DFT results

[GGA-PBE] niobium(IV) selenide (NbSe2), sheet: lowest ω_opt(Γ) (< 0 if imaginary) = 122.7 cm^-1
[GGA-PBE] In2NAs [R3m], -3% biaxial strain in the (0001) plane (remark: without LO-TO splitting): highest-frequency Γ mode without LO–TO splitting = 457 cm^-1
[PET-OMat-S (machine-learned potential)] Cu2SSe [P3m1], (0001) plane strained biaxially by +2%: strain-induced change in total energy = 8.067 meV/atom, mean in-plane normal stress in the tension-positive convention = 3.373 GPa
[GGA-PBEsol] Ga4AlBN6 [P3m1]: mean atomic volume = 10.3 Å3/atom